Q: What does r2SCAN+D3(BJ) give for C2N2 (Pbca) (at 4 GPa)?
A: The lowest optical phonon frequency at Γ (imaginary shown as negative) is 75.68 cm^-1.

Q: What does HSE06 hybrid DFT give for K3RbCl4F4 (Amm2)?
A: The theoretical VBM–CBM gap is 4.59 eV.

Q: What does GGA-PBEsol give for Au$_3$Cu$_2$In (No. 187)?
A: The density ρ is 14.34 g/cm3, the average nearest-neighbour interatomic distance is 2.704 Å, the unit-cell parameter a is 2.913 Å, the unit cell dimension c is 13.12 Å and the mean bond length between the Cu site and its 12 nearest neighbours is 2.799 Å.

Q: What does PET-OMat-S (machine-learned potential) give for Cu$_2$In$_2$STe$_3$ (No. 5)?
A: The bulk modulus B$_0$ is 47 GPa.

Q: What does GGA-PBEsol give for Sc2InSb (R-3m)?
A: The ΔH$_f$ is -0.56 eV per atom.

Task: estimate the OFR2 result for AgCuPd$_2$Sn$_8$ (No. 139).
Answer: theoretical VBM–CBM gap 0.00 eV

Q: What does PET-OMAD-S (machine-learned potential) give for MgS$_2$Zn (No. 141)?
A: The volume is 16.6 Å³/atom.

Task: estimate the GGA-PBEsol result for AsSr (No. 71) (remark: without LO-TO splitting).
Answer: ω$_{max}$(Γ) 249 cm^-1

Task: estimate the GGA-PBEsol result for HfN$_4$TiV$_2$ (No. 156) (remark: without LO-TO splitting).
Answer: ω$_{max}$(Γ) 696 cm^-1

Task: estimate the r2SCAN meta-GGA result for SSc$_2$ (No. 186).
Answer: mean density of states in a window of roughly ±0.2 eV centred on E$_F$ 0.901 states/eV per atom, direction-averaged Drude plasma frequency 2.092 eV, ω$_p$ (basal plane) 2.013 eV, c-axis Drude plasma frequency 2.241 eV, bulk resistivity × MFP, directional mean 23.05 10⁻¹⁶ Ω m² and ρλ perpendicular to the c-axis 22.77 10⁻¹⁶ Ω m²

Q: What does r2SCAN+D3(BJ) give for alpha-stannous oxide (No. 129) (ε_[110] = -2%, uniaxial)?
A: The unit-cell parameter a is 3.758 Å, the unit cell dimension c is 4.816 Å, the density ρ is 6.579 g/cm3, the average nearest-neighbour interatomic distance is 2.207 Å, the shortest O–neighbor distance in the first coordination shell is 2.207 Å and the longest O–X distance (X = first-shell neighbor) is 2.207 Å.
Measurements on unstrained SnO (litharge type (B10), P4/nmm) find a = 3.796 Å. Measurements on unstrained SnO (tetragonal, P4/nmm) find a density of 6.45 g/cm³ (298 K).

Q: What does r2SCAN meta-GGA give for Ni$_2$Ru$_3$ (No. 166)?
A: The ΔH$_f$ is 0.19 eV per atom.